DFT results

* electron-attachment-induced cleavage of vapor-phase SnF(NH₂)₂ into neutral Sn(NH₂)₂ and the atomic fluorine anion: r²SCAN-D4//ωB97X-D3(BJ) (remark: not checked against measurements) thermochemical threshold E_th(0 K) 0.07 eV